Calculated properties

At the rev-vdW-DF2 on r²SCAN+rVV10 geometries level, single Li adatom on a free-standing pristine 1T-HfS<sub>2</sub> monolayer (remark: not checked against measurements; may not be converged) shows a barrier to pass through the sheet from where it lands of 3.65 eV.

At the ωB97M(2)//PBE0-D3(BJ) level, the gas-phase reaction Al(C2H5)2(dmap) → Al(CH3NCH2CH(CH3)O)(C2H5)2 + CH3 (dmap: 1-dimethylamino-2-propoxide) (remark: not checked against measurements) shows a reaction enthalpy at 298 K of 334.5 kJ/mol.

According to r²SCAN + one-dimensional multiphonon theory with HSE06 coupling, Si on N's site next to a vacancy of N in beta-Si3N4 (P63/m) (on the N site with 3 Si neighbours at a mean 1.73 Å and the N site with 3 Si neighbours at a mean 1.74 Å, net spin 1 μB at charge +1 and 0 μB at charge 0, in a metastable form at charge +1) (remark: such values missed their lab check badly, and real capture can be far faster) has a direct multiphonon capture cross-section at 300 K (hole capture at charge 0) of 1.3e-14 cm².

At the r²SCAN level, AlN in the flat-layer P6_3/mmc-type hexagonal structure (planarity imposed), with Zn on 16.7% and V on 8.33% of cation sites (0 GPa, Al<sub>36</sub>Zn<sub>8</sub>V<sub>4</sub>N<sub>48</sub> quasirandom supercell, single configuration) (remark: not checked against measurements; a structure wasn't relaxed in its final electronic state; a structure has almost no gap, so the k-mesh may be too coarse) shows an energy relative to the wurtzite phase of 233.7 meV per formula unit.